Calculated properties

Within PET-OMat-S (machine-learned potential), SrPd2In (P63/mmc) is found to have a formation energy of -0.65 eV per atom.
Within PBEsol+U, SrMoO4 (R-3m) is found to have a softest optical mode frequency at q = 0 (negative if unstable) of -274.2 cm⁻¹, an orientationally averaged electronic relative permittivity εr,∞ of 9.959 and an isotropically averaged refractive index n(λ → ∞) of 3.156. In experiments on SrMoO4 (scheelite, I41/a), the refractive index is 1.94 (single crystal).
Within SevenNet-0 (machine-learned potential), Zr2GaN (C2/m) is found to have a V/N of 16.5 Å³ per atom.
RbK3Zn2Se4 (Cm) was studied in r2SCAN meta-GGA, where its hole effective mass (harmonic mean over directions) equals 1.736 m_e, its highest phonon frequency at q = 0 for the cell used in the calculation equals 221.3 cm⁻¹ and its mixing energy relative to K2ZnSe2 and Rb2ZnSe2 in the Ibam structure equals 3.117 meV per atom.
Within DFT (PBEsol), K2SCl6 (Fm-3m) is found to have a hole effective mass (harmonic mean over directions) of 1.849 m_e, a Hill shear modulus of 8.85 GPa, a Young's modulus (Voigt–Reuss–Hill average) of 22.47 GPa, a C11 of 24.91 GPa and a C12 of 11.88 GPa.
Pd2CuSn (I4/mmm) (-3% biaxial strain in the (010) plane) was studied in r²SCAN+SOC (remark: doubtful), where its strain-induced change in total energy equals 8.840 meV per atom.
Within vdW-DF, Y2LuF3Br6 (C2/m) is found to have a hole effective mass (harmonic mean over directions) of 2.016 m_e, a highest phonon frequency at q = 0 for the cell used in the calculation of 475.0 cm⁻¹ and a mixing energy relative to YFBr2 and LuFBr2 in the Immm structure of -0.113 meV per atom.
Within PET-MAD-S 1.6 (machine-learned potential), PtSnS (Pca21) is found to have a Debye temperature ΘD from the average sound velocity of 322.3 K.